DFT results

## Ir$_{5}$FeSc$_{2}$B$_{2}$(100) surface (No. 127)
r2SCAN results
surface energy γ: 2.63 J/m^2

## Ba24Mn7AlO40 (I-4m2)
r²SCAN+U results
enthalpy of formation: -2.69 eV/atom

## GaCo$_{3}$Fe$_{2}$ (No. 164)
r2SCAN results
enthalpy of formation: -0.24 eV/atom

## AlGa$_{3}$Ti$_{2}$ (No. 65)
r2SCAN results
enthalpy of formation: -0.48 eV/atom

## TiFe$_{3}$Na$_{3}$O$_{8}$ (No. 10)
r²SCAN+U results
modulus of elasticity in shear: 66 GPa
Young's modulus of elasticity: 165 GPa

## Al$_{48}$Ge$_{11}$SiO$_{96}$ (No. 12)
r2SCAN results
ρ$_{calc}$: 3.95 g/cm3
E$_{hull}$ (compound itself excluded from the hull): 20 meV/atom
cohesive energy E$_{c}$: 6.13 eV/atom

## Ti$_{4}$Sr$_{3}$BaO$_{12}$ (No. 160)
r²SCAN+rVV10 results
total magnetic moment per atom: 0.00 μB per atom

## In5PdPr (P4/mmm), (112) facet
r2SCAN results
vacuum work function: 4.04 eV